Simulation summary

Crystal, Symmetry, Method, Share of sunlight that a flat surface absorbs [%], Plasmonic quality −ε1/ε2 at 633 nm, Reflectance at 633 nm [%], Transmittance of daylight through a film 10 nm thick [%], Contrast of the reflectance between polarisations at 633 nm [points], Ratio of the second-greatest to the greatest of the three principal plasma energies
Te₄Zr₅, "I4/m, no. 87", r2SCAN, 50, 0.07, 48, 41, 11, 1